InGaZnO4 [P2/m], Zn on Ga's site, Ga and Zn ordered in rows, charge +1, spin 1, about Cs symmetry / PBEsol on HSE06 geometries / summed spin population Σρ(Ga): -0.01 electrons / summed spin population Σρ(In): -0.01 electrons / summed spin population Σρ(O): 1.77 electrons / summed spin population Σρ(Zn): 0.24 electrons
gas-phase ion-pair formation e⁻ + InH3(OMe2) → InH3⁻ + Me2O⁺ + e⁻ / PBE0-D3(BJ)//ωB97X-D3(BJ) (remark: not checked against measurements) / 0 K thermochemical threshold energy: 9.53 eV
(100)-oriented TiO<sub>2</sub>/ZrO<sub>2</sub> superlattice in the rutile structure, 3 and 1 cation planes in turn, stress-free, space group P2, the ideal rutile cell's axes, single domain at 0 K and fixed strain / r2SCAN+rVV10 with PBEsol's Born charges and ε∞ (remark: this method missed its lab check; the cell is polar, so this may be a frozen ferroelectric's response; undoped rutile TiO2 comes out much too soft) / average static permittivity ⟨ε<sub>s</sub>⟩: 86.3 / ε<sub>⊥</sub>(ω = 0) normal to the layers: 75.9 / total (electronic + ionic) dielectric constant along a: 75.9 / static dielectric constant along b: 85.9 / static dielectric tensor component ε<sub>cc</sub>: 97.1
free-standing (110) slab of polar orthorhombic (Pca21) Hf<sub>0.5</sub>Zr<sub>0.5</sub>O<sub>2</sub> with 8 cation layers, P along c, Hf and Zr ordered on alternate planes, 3 NH substituted for as many O per 37 Å² on each face / r2SCAN+rVV10 (remark: not checked against measurements) / mean metal–ligand bond length of surface NH species attached to 3 metal centres: 2.24 Å / average Bader charge per surface NH group with 3 cation neighbors: -1.27 e / ⟨d<sub>M</sub>–NH<sub>2</sub>⟩ for 1-coordinate surface NH<sub>2</sub>: 2.09 Å / net Bader charge averaged over surface NH<sub>2</sub> units each bonded to 1 metal ion: -0.64 e / mean bond length of surface oxygen with 3 cation neighbours: 2.10 Å / avg. Bader charge of surface O (CN = 3): -1.31 e